Calculated properties

PBEsol on HSE06 geometries run on monoclinic Ga₂O₃, pair made of a Fe substitutional on Ga and a S substitutional on O, charge 0, spin 5/2, on the O site with 3 Ga at a mean 1.91 Å and the Ga site with 6 O at a mean 2.00 Å, about C1 symmetry, nucleus: O with 3 Ga at 1.88 to 2.10 Å and 1 Fe at 2.10 Å, 2.1 Å from the atom with the most spin finished: isotropic hyperfine parameter a for ¹⁷O = -10.7 MHz, axial component of the ¹⁷O hyperfine tensor, (A∥ − A_iso)/2 = -3.25 MHz, electric quadrupole interaction constant eQV_zz/h of O-17 = -2.70 MHz, spin-up minus spin-down electron count in the atom's Voronoi cell = 0.100 electrons